Crystal, Symmetry, Method, Mean atomic volume [Å³ per atom]
CsY₂InS₄, P6̄m2, r2SCAN+rVV10, 27
CaPd3PtB, P6/mmm, DFT (r2SCAN), 16
Zr₄CoSn, P4/mcc, DFT (r2SCAN), 21
Sc4AuSnN, Cmcm, DFT (r2SCAN), 20
Mn4Cu2Ga3, P-6m2, DFT (r2SCAN), 14
HfP₂, P4/nmm, DFT (r2SCAN), 16
Tl₃Sr₂NpS₆, C2/m, r2SCAN+rVV10, 28
Ca₇H₁₂Br₂, P6̄, DFT (r2SCAN), 14